| Compound | Theory | Volumetric mass density [g/cm3] | Energy above the convex hull of competing phases [meV atom⁻¹] | Cohesive energy E<sub>c</sub> [eV atom⁻¹] | measured |
|---|---|---|---|---|---|
| M-yttrium tantalate | PBE | 7.37 | 4 | 7.39 | YTaO4 (phase not stated): density 7.5 g/cm³ (Nb-activated phosphor) |